First-principles data

Crystal; Case; Functional; Remark; ΔBE_final(O 1s) vs. substrate peak [eV]
hydroxylated wz-ZnO(0001) (5.6 μ-OH nm⁻²); "surface O atom (bonded to H and Zn, and to In of the adsorbate; 0.5 Å above the adsorbate-free surface's top heavy atom) beside the adsorbed product of the step O-H* + In(acac)3 → O-In(acac)2* + Hacac, coverage 0.92 per nm²"; r2SCAN ΔSCF on r2SCAN+rVV10 geometries; "its lab check passed, but had no case like this; the slab has an unscreened polarization field; the product may have lower forms"; 1.08